With DD-r2SCAN, we obtain for Sc on Al's site in α-Al2O3 [R-3c] (net spin 0 μB at charge 0 and 1 μB at charge -1) (remark: such barriers missed their lab check, and real ones can be far lower) an electron capture barrier E$_b$ (classical, CCD, initial charge state q = 0) of 0.02 eV and a Marcus barrier for electron capture in charge state 0 of 0.01 eV.
Calculations on the reaction Mg-O + H2 → Mg-H + H-O of one molecule with one Mg-O bond in amorphous MgSiO3 (at one 2.21 Å bond picked as typical, with the attacked Mg bonded to 5 O, and the leaving O to 2 Si and 1 Mg at angles of 90° and 120° to the bond) with PBE0-D3(BJ) on r2SCAN+rVV10 geometries (remark: not checked against measurements; a learned potential made the glass; other bonds change too; the search is unsure in glasses with a metal) yield a pre-reactive complex energy relative to the separated reactants (free molecule and empty glass) of -0.05 eV.
Calculations on an In atom (neighbours O at 2.12, 2.14, 2.18, 2.21, 2.22 and 2.29 Å; nearest metal In at 3.00 Å; 4.63 Å from the defect) at an O vacancy with one H 3.3 Å away (charge 0; as H on metal; the missing O was bonded to 3 In; the metals nearest to the vacant site are In at 1.6 Å, In at 2.1 Å, In at 2.4 Å, In at 3.1 Å and In at 3.8 Å) in a-In$_2$O$_3$ with LAK on r2SCAN geometries (remark: not checked against measurements; a learned potential made the glass; the isotropic part lacks core polarization; this form is never the stable one in HSE06) yield an isotropic ¹¹⁵In HFCC of 83.0 MHz, a smallest-magnitude principal value of the ¹¹⁵In hyperfine tensor of 78.0 MHz, an intermediate-magnitude principal value of the ¹¹⁵In hyperfine tensor of 78.0 MHz and an A$_{max}$(¹¹⁵In) (hyperfine principal value of largest magnitude) of 93.0 MHz.
With LDA, we obtain for polar orthorhombic Hf$_{0.5}$Zr$_{0.5}$O$_2$ (space group Pca2_1) with 12.5% of the cations replaced by Y and 6.25% of the anions replaced by F (stress-free, one quasi-random Hf14Zr14Y4O60F4 cell, uniform polarization reversal through the tetragonal structure) (remark: the same calculation in r2SCAN+rVV10 missed its lab check; the tetragonal structure is distorted; real films switch at far lower fields) a forward-switching intrinsic E$_c$, from the steepest gradient of the energy–polarization path of 10.1 MV/cm and a backward intrinsic coercive field (maximum-slope estimate from the switching path) of 10.4 MV/cm.
Calculations on an O atom (bonded to 2 Ga and 1 Zn; 3.16 Å from the defect) at an O vacancy (charge +2; the missing O was bonded to 1 Ga and 2 Zn; nearest metals Zn at 2.1 Å, Zn at 2.3 Å, Ga at 2.9 Å, Zn at 3.1 Å and Zn at 3.2 Å) in amorphous multicomponent oxide with In, Ga and Zn cations in a mole ratio of 1:1:4 with r²SCAN (remark: such values missed their lab check; a learned potential made the glass) yield a ¹⁷O NMR quadrupolar coupling parameter C_Q of 4.48 MHz and a quadrupolar asymmetry parameter η$_Q$ of 0.62.
With rev-vdW-DF2, we obtain for the band of the umbrella of CH3 bonded to N (6 modes per cell) at the reacting site after the step O-H* + Hf(NMe2)4 → O-Hf(NMe2)3* + HNMe2 on AlN(10$\bar{1}$0) passivated with one OH group on every outermost Al and one H atom on every outermost N (0.9 nm² cell) (remark: the product may have lower forms) a mean harmonic wavenumber weighted by IR intensity of 1398 cm⁻¹.
With r²SCAN, we obtain for Bi on Si's site in TiSi2 [Fddd] (rich limits set by the pure elements or spontaneous vacancies, ignoring other compounds) (remark: not checked against measurements) a defect formation energy of dissolved Bi, Ti-rich chemical potentials, bulk Bi reference of 1.65 eV and a defect formation energy of dissolved Bi, Si-rich chemical potentials, bulk Bi reference of 2.44 eV.
Calculations on the reaction CH2OH* → CHOH* + H* on Mo/Si-terminated tetragonal MoSi2(110) with r2SCAN+rVV10//rev-vdW-DF2 (remark: not checked against measurements) yield a reaction energy for separately adsorbed reactants and products of 0.15 eV.
Calculations on Mn at the La position in hexagonal La$_2$O$_3$ [P$\bar{3}$m1] (charge +2, spin 1, about C3v symmetry, nucleus: La with 7 O at 2.35 to 2.73 Å, 4.03 Å from the atom with the most spin, mean of 6 alike) with DD-PBE0 on HSE06 geometries (remark: hardly checked against measurements for such a metal; the isotropic part lacks core polarization) yield a ¹³⁹La Fermi contact hyperfine coupling of 0.93 MHz and an anisotropic ¹³⁹La hyperfine coupling constant b (A∥ = a + 2b) of -0.36 MHz.
With r²SCAN, we obtain for an O atom (bonded to 1 In and 2 Ga; 2.94 Å from the defect) (the higher in shift of 2 such) at interstitial H (charge -1; as H on metal; nearest metals Ga at 1.8 Å, In at 1.9 Å, Ga at 3.1 Å, Ga at 3.3 Å and Ga at 3.3 Å) in amorphous multicomponent oxide with In, Ga and Zn cations in a mole ratio of 1:3:2 (remark: not checked against measurements; a learned potential made the glass; usually not the lowest form at this charge; includes a lasting rearrangement of the glass; without the cell's charged background, about 0.2 eV higher per unit of positive charge; with the core hole its sign may differ) an initial-state O 1s binding energy relative to the average for oxygen in the defect-free film of 0.09 eV and an initial-state contribution to the O 1s binding energy shift, referenced to the same atom with no defect present of 0.28 eV.
Calculations on the band of the Si-O stretch of OH bonded to Si (mixed with the bend of OH bonded to Si; motion of the slab's own bonds; the higher in wavenumber of 2 such; 2 modes per cell) at the reacting site before the step O-H* + Hf(MeCp)2Me(OMe) → O-Hf(MeCp)2Me* + MeOH on SiO$_2$(101) (α-cristobalite, 4.9 single silanols/nm²) (1.6 nm² cell) with PBEsol (remark: not checked against measurements) yield an out-of-plane IR intensity per cell of 12 km/mol.
Calculations on a Ga atom (bonded to 5 O; 3.85 Å from the defect) at an O vacancy holding one H (charge +1; as H on metal; the missing O was bonded to 2 Ga; nearest metals Ga at 1.8 Å, Ga at 2.4 Å, Zn at 2.7 Å, Ga at 2.9 Å and Zn at 3.0 Å) in amorphous multicomponent oxide with In, Ga and Zn cations in a mole ratio of 1:4:1 with HSE06 on r2SCAN geometries (remark: such values missed their lab check; a learned potential made the glass) yield a ⁷¹Ga quadrupole coupling constant (C_Q) of 15.5 MHz.
Calculations on the vacancy–P complex ($\mathrm{V_{O}}$–$\mathrm{P_{Si}}$) in hafnon (HfSiO$_4$) (charge 0, spin 1/2, about Cs symmetry, nucleus: Hf with 7 O at 2.11 to 2.28 Å, 3.58 Å from the atom with the most spin) with HSE06 (remark: this charge is never the stable one) yield a spin-up minus spin-down electron count in the atom's Voronoi cell of 0.198 electrons, an atomic s spin population ρ$_s$ (PAW sphere) of 0.003 electrons, a N$_p$↑ − N$_p$↓ in the atom's PAW sphere of 0.005 electrons and a d-projected spin magnetization within the atom's PAW sphere of 0.127 electrons.
Calculations on interstitial O near the interface of amorphous SiO$_2$ on amorphous InGaZnO$_4$ (model 2) (0.4 Å into the amorphous SiO2 from interface 2, bonded to 2 O at charge +2, bonded to 1 Si + 2 Zn at charge -2) with HSE06 (remark: one site in one model; this method missed its lab check) yield a thermodynamic transition level ε(+2/+1) relative to the valence band maximum of amorphous InGaZnO$_4$ of 1.26 eV, a (+2/+1) charge transition level below the CBM of amorphous InGaZnO$_4$ of 1.36 eV, a thermodynamic transition level ε(+2/+1) relative to the valence band maximum of amorphous SiO$_2$ of 2.01 eV, a (+2/+1) charge transition level below the CBM of amorphous SiO$_2$ of 5.46 eV, a thermodynamic transition level ε(+1/0) relative to the valence band maximum of amorphous InGaZnO$_4$ of 1.29 eV and a (+1/0) charge transition level below the CBM of amorphous InGaZnO$_4$ of 1.33 eV.
Calculations on initially bare Au(111), after adsorbing 4.6 F per nm² (0.87 nm² cell) with r2SCAN+rVV10 (remark: this method missed its lab check on level shifts) yield a work function of 6.54 eV and a modification-induced work function change, ΔΦ of 1.27 eV.
Calculations on an O atom (bonded to 2 Ga and 1 Zn; 2.49 Å from the defect) at interstitial H (charge -1; as H on metal; nearest metals Ga at 1.5 Å, Zn at 2.1 Å, Ga at 2.7 Å, Zn at 2.9 Å and Ga at 3.1 Å) in amorphous Ga-Zn oxide (Ga:Zn = 1:1) with LAK on r2SCAN geometries (remark: such values missed their lab check; a learned potential made the glass; usually not the lowest form at this charge) yield a ¹⁷O NMR quadrupolar coupling parameter C_Q of 4.89 MHz.
Calculations on a zinc–tellurium divacancy ($\mathrm{V_{Zn}}$–$\mathrm{V_{Te}}$) in cubic ZnTe [F$\bar{4}$3m] (in its lowest form at each charge) with r²SCAN (remark: not checked against measurements) yield a lowest principal value of the elastic dipole tensor for q = -2, E$_F$ = E$_{VBM}$ (positive = expansive) of -14.5 eV, an intermediate principal component of the defect elastic dipole in charge state -2, Fermi energy at the valence-band maximum, positive for a defect that expands the host of -8.7 eV and a P$_1$ in the -2 charge state for E$_F$ = E$_v$ (elastic dipole principal values ordered P$_1$ ≥ P$_2$ ≥ P$_3$, positive for dilatation of the crystal) of -7.2 eV.
Calculations on a short-circuited TaN(111)/Hf$_{0.5}$Zr$_{0.5}$O$_2$(001)/TaN(111) capacitor with a polar Pca2_1 film and Ta-terminated electrodes (8 cation planes thick, ordered alloy, rock-salt TaN strained to fit the film, abrupt single-domain model, polarization counted from cubic fluorite, with 1/2 H added for each outermost cation at its top interface, polarized away from the top interface) with r2SCAN+rVV10 (remark: not checked against measurements) yield a P$_⊥$ (E = 0, mid-film structure, vs. cubic fluorite) of 62.5 μC/cm², an electric displacement D at the film center of 64.9 μC/cm², an ε$_{zz}$ at the film center (relative to bulk at the same in-plane lattice) of -0.4 % and an avg. out-of-plane polar cation–anion offset (bulk) of 0.29 angstrom.
With r²SCAN, we obtain for an O atom (neighbours Ga at 1.84 Å (which has 5 O), Ga at 2.01 Å (6 O), In at 2.14 Å (5 O), In at 2.33 Å (5 O); 2.84 Å from the defect) at an O vacancy holding one H (charge +1; as H on metal; the missing O was bonded to 4 In; nearest metals In at 2.2 Å, In at 2.4 Å, In at 2.6 Å, In at 2.7 Å and Ga at 2.9 Å) in amorphous In-Ga mixed oxide with a molar In-to-Ga ratio of 3:1 (remark: not checked against measurements; a learned potential made the glass; without the cell's charged background, about 0.2 eV higher per unit of positive charge; with the core hole its sign may differ) an initial-state O 1s binding energy relative to the average for oxygen in the defect-free film of 0.34 eV and an initial-state contribution to the O 1s binding energy shift, referenced to the same atom with no defect present of 0.33 eV.
With DD-PBE0 on HSE06 geometries, we obtain for the Si–Ga complex ($\mathrm{Si_{Zr}}$–$\mathrm{Ga_{Zr}}$) in monoclinic ZrO$_2$ (charge 0, spin 1/2, about C1 symmetry, nucleus: Zr with 7 O at 2.06 to 2.22 Å, 2.22 Å from the atom with the most spin) (remark: a lower, rearranged state exists; the isotropic part lacks core polarization) a ⁹¹Zr dipolar hyperfine term T (A∥ = a$_{iso}$ + 2T) of 0.66 MHz.
Calculations on P solute at the Σ9 (114)[1$\bar{1}$0] STGB in fcc Rh (0.82 solute atoms per nm²) with r²SCAN (remark: this method missed its lab check) yield a segregation energy at the most stable site, relative to the most stable site in bulk Rh (negative = bound) of -0.96 eV.
Calculations on interstitial Ag in rhombohedral YOF [R-3m] with r²SCAN yield a minimum Ag–O interatomic distance in charge state -1 of 2.47 angstrom.
Calculations on the dissociation of adsorbed SiH$_3$Cl into adsorbed SiH$_3$ and adsorbed Cl on the Si-terminated (011) surface of MnP-type RhSi (b < a < c setting) precovered with 10.1 F per nm² (1.58 nm² cell) with harmonic transition-state theory on RPBE//rev-vdW-DF2 (remark: the surface itself rearranges; the layer rearranges into a lower form than its reference; an adsorbed state may be short-lived; the layer has a lower arrangement that the search missed; the barrier may be too high, as the path starts above the reactants' lowest state; counts from the reactant's rearranged layer; the top may be too high, as its layer is in a higher form than the reactant's; may include a further rebuilding of the surface; a lower path, on which other bonds change too, may exist; DFT didn't follow the whole path; the reactant is unbound in this method, so this means little) yield a log10 of the forward rate coefficient in s⁻¹ at 200 °C of -27.9, a log10 of the forward rate coefficient in s⁻¹ at 300 °C of -20.9 and a log10 of the forward rate coefficient in s⁻¹ at 400 °C of -15.9.
Calculations on the bcc V(110) / fcc Ir(111) junction (listed from the bottom up, matched at 15:14 surface cells, strained by up to 1.8%, close-packed rows parallel) with RPBE (remark: the same calculation in r2SCAN missed its lab check; an idealized interface) yield a work of adhesion of Ir on V of 5.47 J/m².